As_Te in alpha-germanium telluride (R3m) (optimal growth conditions for doping, As at -0.07 eV and Te at -0.04 eV on a chemical-potential scale where the pure elements are 0) was studied in r2SCAN+rVV10 with HSE06 band edges + a hydrogenic model with r2SCAN's band mass (remark: not checked against measurements), where its defect formation energy at the valence band maximum (q = 0) equals 0.57 eV.
The removal of one surface atom as SiO(g) on slab of Si0.5Ge0.5(100)-(2×1) with each dimer atom's dangling bond saturated by one H and a further 6.5 O atoms adsorbed per nm² (surface area of 1.23 nm² per cell) was studied in HSE06//r2SCAN+rVV10 (remark: not checked against measurements; a rebuilt layer, which a real surface needn't reach; an upper bound; one random arrangement of the alloy), where its energy required for removal at the least strongly held site found, any ligands being taken from the surface equals 3.89 eV.